DFT results

[r2SCAN+rVV10] Si3Ge3N8 in Cc, #9: computed bandgap = 4.1 eV